Computed values

## Sr2CeO4 (Pbam)
HSE results
calculated bandgap: 4.18 eV